With r²SCAN, we obtain for a sheet of ZrTiS2Se2 [Pm] (1 layer) (remark: doubtful) an electron affinity of 5.50 eV. Calculations on the (110) surface plane of orthorhombic Si2N2O (disilicon dinitride oxide) [Cmc21] (film thickness 18.8 Å) with PBE0 yield an electron affinity of 2.02 eV.